amorphous InGaZnO4 with a low mass density of 5.53 g cm⁻³, Ga atom (with a share of the trapped electrons; neighbours O at 1.81, 1.91 and 1.96 Å; nearest metal In at 2.60 Å; 1.54 Å from the defect) at an O vacancy (charge 0; the missing O was bonded to 1 In and 2 Ga; nearest metals Ga at 1.5 Å, In at 1.7 Å, Ga at 2.5 Å, Zn at 3.3 Å and In at 3.4 Å)
functional: r²SCAN ΔSCF
remark: not checked against measurements; a learned potential made the glass
Ga 2p core-level binding energy shift relative to the Ga average in the defect-free film: -0.86 eV